[r2SCAN+rVV10] PdTe₅ [P3̄m1]: ρ_calc = 7.39 g cm⁻³, cohesive energy = 2.95 eV atom⁻¹, DOS(EF) = 0.493 per eV per atom
[DFT-r2SCAN] Sc17Ti18N36 [I-4m2]: ρ_calc = 4.79 g cm⁻³, cohesive energy = 6.58 eV atom⁻¹, DOS(EF) = 0.28 per eV per atom
[DFT-r2SCAN] Sr₅Ru₂O₉ [I4/mmm]: ρ_calc = 5.70 g cm⁻³, decomposition energy (negative if stable) = 13 meV per atom, cohesive energy = 5.37 eV atom⁻¹, DOS(EF) = 0.17 per eV per atom
[DFT-r2SCAN] ZnPt₃O₆ [Cmmm]: ρ_calc = 11.06 g cm⁻³, decomposition energy (negative if stable) = -33 meV per atom, cohesive energy = 4.41 eV atom⁻¹